monoclinic hafnium oxide, tungsten–yttrium defect pair (W<sub>Hf</sub>–Y<sub>Hf</sub>), charge 0, spin 1/2, about C1 symmetry, nucleus: Hf with 7 O at 2.04 to 2.33 Å, 3.42 Å from the atom with the most spin | HSE06 hybrid DFT | Voronoi spin population of the atom 0.007 electrons | d contribution to the site's PAW-sphere spin magnetisation 0.007 electrons
4H-SiC (P63mc), F on C's site next to vanadium (V, which isn't a vacancy) on Si's site, 4H polytype, charge -1, spin 3/2, on the hexagonal site of Si and the quasi-cubic site of C, about Cs symmetry, nucleus: C with 4 Si at 1.88 to 1.93 Å, 3.45 Å from the atom with the most spin, mean of 2 alike | r2SCAN on HSE06 geometries | Voronoi spin population of the atom 0.046 electrons